{"compound": "Ca36HN11Te18", "space_group": "C2, No. 5", "method": "r²SCAN", "density [g/cm³]": 3.91, "energy above competing phases [meV/atom]": 17, "cohesive energy [eV/atom]": 4.10}
{"compound": "BiI2Li4SbSr2", "space_group": "R3m, No. 160", "method": "HSE06+D3", "volume [Å³/atom]": 27.9}
{"compound": "C41Si39", "space_group": "Cm, No. 8", "method": "HSE", "density [g/cm³]": 3.25, "energy above competing phases [meV/atom]": 41}
{"compound": "C3Hg4Ti4", "space_group": "P-3m1, No. 164", "method": "r²SCAN", "density [g/cm³]": 10.27, "cohesive energy [eV/atom]": 4.55, "states at Fermi level [per eV per atom]": 0.35}
{"compound": "TiS2", "space_group": "R-3m", "method": "QSGW with the vertex", "band gap by QSGW with the vertex [eV]": 0.30, "least direct gap by QSGW with the vertex [eV]": 0.83, "measured": "TiS2 (P-3m1): band gap = 0.2 eV (approximate, degenerate semiconductor)"}
{"compound": "Al6Be8Ge2Mg3N16", "space_group": "C2/m, No. 12", "method": "HSE", "calculated band gap [eV]": 3.56}
{"compound": "AsOsS", "space_group": "P21, No. 4", "method": "r²SCAN", "volume [Å³/atom]": 16.8}
{"compound": "Te2Zr", "space_group": "P-3c1, No. 165", "method": "r2SCAN+rVV10", "magnetic moment [μB/atom]": 0.00}
{"compound": "ScAlHf2N2", "space_group": "P63/mmc", "system": "neutral N vacancy, N-rich", "method": "r²SCAN", "formation energy [eV]": 4.46}
{"compound": "WMnIr6", "space_group": "P-6m2", "method": "r²SCAN", "bulk modulus [GPa]": 333}
{"compound": "Ge7Si", "space_group": "R3m, No. 160", "method": "r²SCAN", "shear modulus [GPa]": 57, "Young's modulus [GPa]": 137}
{"compound": "Be2Si2ThZr", "space_group": "P-3m1, No. 164", "method": "r²SCAN", "magnetic moment [μB/atom]": 0.00}
{"compound": "Mg4Fe7In(SO4)8F8", "space_group": "P-1", "method": "r2SCAN+U", "volume [Å³/atom]": 12.4}
{"compound": "B1 BaO", "system": "(100) surface plane", "method": "RPBE", "adsorption energy of N by RPBE [eV]": 2.59}
{"compound": "CsO9RbSi4", "space_group": "P63, No. 173", "system": "(11-23) surface plane", "method": "r²SCAN", "remark": "perhaps lowered by a distortion", "surface energy [J/m2]": 1.31}
{"compound": "CaNi4Yb", "space_group": "F-43m, No. 216", "method": "r²SCAN", "magnetic moment [μB/atom]": 0.17}
{"compound": "C18Si17SnTa36", "space_group": "P-6m2, No. 187", "system": "(10-10) surface plane", "method": "r²SCAN", "surface energy [J/m2]": 1.97}
{"compound": "In7NaSb7", "space_group": "P3m1, No. 156", "method": "r2SCAN+rVV10", "volume [Å³/atom]": 34.0}
{"compound": "Ti4As3", "space_group": "I-43d", "system": "(100) surface", "method": "r²SCAN", "surface energy [J/m2]": 1.30}
{"compound": "Mg2P2SnTe", "space_group": "I-4m2, No. 119", "system": "(101) surface plane", "method": "r2SCAN+rVV10", "surface energy [J/m2]": 0.74}
{"compound": "CuO2Y", "space_group": "C2/m, No. 12", "method": "r2SCAN+U", "density [g/cm³]": 4.66, "energy above competing phases [meV/atom]": 47}
{"compound": "HfInN5Sc3", "space_group": "R3m, No. 160", "method": "r²SCAN", "volume [Å³/atom]": 11.7}
{"compound": "LaYO2(CN2)", "space_group": "P2/m", "method": "r2SCAN+rVV10", "density [g/cm³]": 4.73, "energy above competing phases [meV/atom]": 16, "cohesive energy [eV/atom]": 6.89}
{"compound": "Sc3Ge6SbTe12", "space_group": "P-1", "system": "(10-1) surface, slab: large", "method": "the study of adsorption in HSE06+D4 (starting from r2SCAN+rVV10's structures)", "adsorption energy of CO by HSE06+D4 [eV]": -0.78}